First-principles data

Si(110) covered with hydrogen except at the reacting site, band of the bend of SiH bonded to three Si (the lower in wavenumber of 2 such; one mode per cell) at the reacting site after the step Si2H5* → SiH* + SiH4(g) (at two bonded surface atoms (Si-Si2H5 and Si-H)), cell area 1.3 nm² by r²SCAN+rVV10 (remark: not checked against measurements; this method's intensities are noisy on Si and Ge, and weak ones by twofold or more; the product may have lower forms) → infrared intensity (per cell, field normal to the surface) 0.7 km/mol